1. Li3Cr3VO8 (C2/m): PBE+U magnetic moment 0.13 μB/atom